At the DFT-r2SCAN level, tetragonal Hf₂Cu₃ (I4/mmm, no. 139) shows a formation energy of -0.1 eV per atom.

According to DFT-r2SCAN, orthorhombic W₂B₃ (Imm2, no. 44) has an interband ε2 (0.5 eV) of 35, an interband ε2 (0.75 eV) of 41, an interband ε2 (1 eV) of 41, an interband ε2 (1.25 eV) of 29, an interband ε2 (1.5 eV) of 22 and an interband ε2 (2 eV) of 22.

At the DFT-r2SCAN level, hexagonal Zr₃Al₃Si₂ (P6̄2m, no. 189) shows a unscreened plasma energy of free electrons of 2.24 eV, a least unscreened plasma energy over polarisations of 1.61 eV, a lowest plasmon of 17.09 eV, a sunlight absorbed by an opaque piece of 45 %, a daylight through a 10 nm film of 21 % and a width of hyperbolic range of 0.00 eV.

According to DFT-r2SCAN, Chevrel phase CaMo₆Se₈ has a nearest neighbours (Mo–Se) of 2.52 Å and a nearest neighbours (Ca–Se) of 2.84 Å.

At the DFT-r2SCAN level, orthorhombic BaLaMg₆ (Amm2, no. 38) shows a formation energy of 0.0 eV per atom.

At the DFT-r2SCAN level, monoclinic Ba₂Ca₃Pt₄ (P2₁/c, no. 14) shows a nearest neighbours (Pt–Pt) of 2.76 Å, a nearest neighbours (Ca–Pt) of 2.97 Å and a nearest neighbours (Ba–Pt) of 3.24 Å.

At the r2SCAN+rVV10 level, monoclinic YSb₃Te₆ (P2₁/m, no. 11) shows an energy above hull of 33 meV/atom, a cohesive energy of 3.26 eV/atom, a density of 6.08 g/cm³ and a formation energy with spin-orbit coupling of -0.475 eV/atom.

At the DFT-r2SCAN level, rhombohedral Cs₂DyNp₃O₁₂ (R3̄m, no. 166) shows a sizes of spin moments without 4f moments (with spin-orbit coupling, Np) of 0.60 μB and a net spin moment without 4f moments (with spin-orbit coupling) of 1.86 μB per formula unit.

At the r2SCAN+rVV10 level, triclinic TlUH₂Br₈ (P1̄, no. 2) shows a magnetisation of 0.030 T.

At the DFT-r2SCAN level, tetragonal YRu₂RhB (P4/mmm, no. 123) shows a unscreened plasma energy of free electrons of 4.66 eV, a least unscreened plasma energy over polarisations of 3.96 eV, a lowest plasmon of 7.67 eV, a sunlight absorbed by an opaque piece of 46 %, a daylight through a 10 nm film of 28 % and a width of hyperbolic range of 0.00 eV.

At the DFT-r2SCAN level, tetragonal NiIr₄ (I4/m, no. 87) shows a states at the Fermi level per eV per atom of its element (Ni 3d) of 1.31 and a states at the Fermi level per eV per atom of its element (Ir 5d) of 0.86.

At the r2SCAN+U+rVV10 level, Rb3MnCl5 (I4/mcm) shows a distance to the next valence band of its spin of 0.00 eV.

According to r2SCAN+rVV10, monoclinic Cs₃K₂TlBr₆ (C2/m, no. 12) has a volume of 41 Å³ per atom.

At the DFT-r2SCAN level, Sc2Ir2Ga (Immm) shows a colour CIELAB (L*) of 71, a colour CIELAB (a*) of 5, a colour CIELAB (b*) of -2 and a colour CIELAB (C*) of 5.

At the DFT-r2SCAN level, monoclinic RhGeTe (P2₁, no. 4) shows a hole mass (normal to the bc plane) of 0.29 m_e, a hole mass (along c) of 0.83 m_e and a hole mass (along b) of 1.0 m_e.

According to DFT-r2SCAN, LaRuSi2 (P21/m) has a shear modulus of 61.5 GPa, a Young's modulus of 158 GPa, a Poisson ratio of 0.29, a density of 6.42 g/cm³, a hydrostatic bulk modulus of 124 GPa and a universal anisotropy index of 0.85.

According to r2SCAN+rVV10, monoclinic Cs₃Rb₂AgCl₆ (C2/m, no. 12) has a nearest neighbours (Ag–Cl) of 2.84 Å, a nearest neighbours (Rb–Cl) of 3.23 Å and a nearest neighbours (Cs–Cl) of 3.35 Å.

According to r2SCAN+U, Ba3Fe2WO9 (P-3m1) has a mean Bader charge (Ba) of 1.59 e, a mean Bader charge (Fe) of 1.89 e, a mean Bader charge (W) of 3.14 e and a mean Bader charge (O) of -1.30 e.

According to DFT-r2SCAN, monoclinic Y₆BiSe₃S₂ (C2/m, no. 12) has a mean Bader charge (Y) of 1.69 e, a mean Bader charge (Bi) of -1.74 e, a mean Bader charge (Se) of -1.59 e and a mean Bader charge (S) of -1.83 e.

At the DFT-r2SCAN level, triclinic CuSF (P1̄, no. 2) shows a largest spin moment within a sphere of 0.46 μB.

At the DFT-r2SCAN level, monoclinic Sm₂(CN₂)₃ (C2/m, no. 12) (remark: 4f levels left out) shows a gap slope with pressure of -0.3 meV/GPa, a calculated gap slope with log volume of 0.02 eV, a calculated least direct gap slope with log volume of -0.58 eV and a hydrostatic bulk modulus of 92.0 GPa.

At the r2SCAN+rVV10 level, triclinic I₄Cl (P1, no. 1) shows an electrons per atom (filled shells, I 5p) of 4.9, a band centre from the valence band top (filled shells, I 5p) of -2.18 eV, an electrons per atom (filled shells, Cl 3p) of 5.4 and a band centre from the valence band top (filled shells, Cl 3p) of -2.36 eV.

At the r2SCAN shifted to the HSE06 gap level, melilite-type Ca₂MgGe₂O₇ shows a refractive index at long wavelengths of 1.71, an electronic permittivity of 2.91, a refractive index at 589 nm of 1.73, a birefringence at long wavelengths of 0.048, a birefringence at 589 nm of 0.050 and a Abbe number of 48.

At the r2SCAN+rVV10 level, rhombohedral Cs₅PtSb₂ (R3̄m, no. 166) shows a site moments (Pt) of 0.28 μB and a site moments (Sb) of 0.08 μB.